{"formula": "LuSbPNF2", "sg": "Pmm2", "case": "(1+1) SL", "xc": "PBE", "remark": "doubtful", "electronic DOS in a window of about ±0.4 eV centered on the Fermi energy [states/eV per atom]": 0.220}
{"formula": "PdPtGeSi", "sg": "P2_1", "case": "(2+2) SL", "xc": "PBE", "electronic DOS in a window of about ±0.4 eV centered on the Fermi energy [states/eV per atom]": 0.290}
{"formula": "BAlSb2", "sg": "P3m1", "xc": "TPSS", "electronic DOS in a window of about ±0.4 eV centered on the Fermi energy [states/eV per atom]": 0.121}
{"formula": "TiCoSi", "sg": "Pnma", "xc": "PBE", "electronic DOS in a window of about ±0.4 eV centered on the Fermi energy [states/eV per atom]": 0.758}
{"formula": "HfTaNbC3", "sg": "P3m1", "xc": "revPBE", "electronic DOS in a window of about ±0.4 eV centered on the Fermi energy [states/eV per atom]": 0.279}
{"formula": "AgPt", "sg": "P3m1", "case": "(4+4) SL", "xc": "rSCAN", "electronic DOS in a window of about ±0.4 eV centered on the Fermi energy [states/eV per atom]": 0.790}
{"formula": "MnFeCo2Pd2Ni2", "sg": "Pmmm", "case": "2 + 2 superlattice", "xc": "PBEsol", "electronic DOS in a window of about ±0.4 eV centered on the Fermi energy [states/eV per atom]": 1.005, "spin polarization near the Fermi level [%]": -25.42, "largest single-site spin moment (m_max) [μB]": 3.125}
{"formula": "A15 Nb3Pt", "xc": "rSCAN", "electronic DOS in a window of about ±0.4 eV centered on the Fermi energy [states/eV per atom]": 1.059}